Simulation summary

| formula | space group | case | theory | elastic Debye temperature [K] |
|---|---|---|---|---|
| rhombohedral PbBi₂FeO₆ | R3, No. 146 | R3 order with 29% unlike pairs | PET-OMat-S (machine-learned potential) | 255.4 |